At the HSE06+BSE level, GeClBr (C2/m) (at 4 GPa) shows a refractive index at λ = 589 nm from the Bethe–Salpeter equation of 2.715.